## NbW3C4 (niobium tungsten carbide) (space group Fmm2)
PBEsol results
density of states within about 0.4 eV of the Fermi level: 0.377 states/eV per atom
shear modulus (Hill average): 244.2 GPa
Young's modulus (Hill average): 601.5 GPa
highest zone-centre vibration of the computed cell: 669.1 cm⁻¹
energy of mixing from WC and NbC in the P-6m2 structure: 3.604 meV/atom
Poisson's ratio (Hill average): 0.232

## ordered Si0.5Ge0.5 (space group R3), neutral V_{Si} defect (next to 2 Ge and 2 Si), supercell of 32 atoms, under silicon-rich conditions
HSE06 results
remark: doubtful: it includes the strain energy of another functional's geometry
formation energy: 1.91 eV

## NpO2F2 (space group R-3m), two-dimensional crystal, 2 monolayers
HISS results
electron affinity: 5.58 eV

## HfTiS2Se2 (space group Pm), two-dimensional crystal, number of layers: 1
rVV10 results
cleavage energy: 0.36 J/m2

## Si3Ge2Sn (space group Cm), (010) surface plane, slab thickness 8.0 Å, H-passivated
r2SCAN results
electron affinity: 3.39 eV

## Hf2C (space group Fd-3m), (110) surface, 8.1 Å film
r2SCAN+SOC results
work function: 3.41 eV

## IrPt3Sb8 (space group R-3), neutral Pt vacancy, 24-atom cell, from the pure elements
PBEsol results
formation energy: 3.20 eV

## HfZrVN3 (hafnium zirconium vanadium nitride) (space group Imm2), (010) surface plane, film thickness 8.9 Å
SevenNet-l3i5 (machine-learned potential) results
surface energy: 1.28 J/m2

## Mg3ScZn8 intermetallic (space group P3m1), neutral Sc_{Mg} defect (next to 1 Mg, 3 Sc and 12 Zn), periodic cell with 36 atoms
r2SCAN results
mean outward shift of the defect site's first shell of neighbours: -0.009 Å
largest shift of a host atom: 0.034 Å

## YF3 (yttrium fluoride) (space group P-3c1), (0001) surface plane, film thickness 3.5 Å
AM05 results
remark: doubtful: it includes the strain energy of another functional's geometry
surface energy: 0.49 J/m2

## Hf4VS9Te (space group P3m1), neutral v_{Hf} defect (site 3 of 4), relative to the pure elements, supercell of 45 atoms
PET-OMat-S (machine-learned potential) results
remark: doubtful: it includes the strain energy of another functional's geometry
formation energy: 6.89 eV

## HCdOF, (010) film, about 11 Å thick (on the ordered crystal's own axes), with Cl for the outermost F
PBEsol+D3(BJ) results
electron affinity: 5.26 eV

## Lu2GeSiO7 (space group Cm), neutral V_{O} defect (site 2 of 5), periodic cell with 33 atoms
HSE06 results
mean outward shift of the defect site's first shell of neighbours: 0.039 Å
largest shift of a host atom: 0.785 Å

## HfAuAl intermetallic (space group P-6m2), neutral V_{Au} defect, periodic cell with 36 atoms
HSE06 results
remark: doubtful
density of states within about 0.4 eV of the Fermi level: 0.421 states/eV per atom

## MgHfBi intermetallic (space group I4/mmm), Cd_{Mg} defect, 10% Cd doping
r2SCAN results
lattice constant a: 4.401 Å
lattice constant c: 15.03 Å
mean distance from the doped site to its 9 nearest neighbours: 3.121 Å
change in volume per atom: 0.321 %

## ZnCu2Al2Te6 (zinc copper aluminum telluride) (space group P1)
r2SCAN results
volume: 28.8 Å³/atom